Computed values

SbRhF6 (R-3) by DFT (LDA) -> enthalpy of formation -2.08 eV atom⁻¹